First-principles data

1. CHOH adsorbed on Mo(110) precovered with 1.1 PhMe per nm², 1.75 nm² cell: optB88-vdW//rev-vdW-DF2 (remark: the same calculation in rev-vdW-DF2 missed its lab check on clean surfaces) ΔE$_{form}$ with CH$_{4}$, H$_{2}$O and H$_{2}$ gases as the energy reference 1.12 eV